compound; case; method; remark; ground-state QTAIM charge of Ge [e]; Bader charge of Ge with the core hole (hole charge included) [e]
Ge(100)(2×1) with 0.5 ML OH and 0.5 ML H paired on each dimer, with OH confined to one side of the row; "surface Ge atom (bonded to 3 Ge, and to I of the adsorbate; 1.7 Å below the adsorbate-free surface's top heavy atom) beside reacted SiH2I2 (split into H3IO2Si (with H2O2 from the slab, with no bond to the surface), H (on Ge) and I (on Ge)), coverage 0.78 per nm²"; r²SCAN on r²SCAN+rVV10 geometries; other products may be lower; 0.22; -0.09